{"compound": "ordered Hf0.5Zr0.5Ni", "space_group": "Amm2", "method": "PBEsol", "min. optical phonon freq. at Γ (imag. as negative) [cm⁻¹]": 107.1, "electron-phonon coupling constant λ": 0.352, "electron mean free path at 300 K [nm]": 5.880}